Q: What does r²SCAN+rVV10 give for K3BAs2 (R-3c)?
A: The mass density is 2.38 g cm⁻³ and the E_coh is 3.00 eV/atom.
Experiment gives K3BAs2 (monoclinic, C2/c) a density of 2.464 g/cm³ (calculated from X-ray cell).

Q: What does r²SCAN+rVV10, from the optical spectrum give for BaMg4Cd4 (I4/mmm)?
A: The conduction-electron plasma energy is 5.54 eV.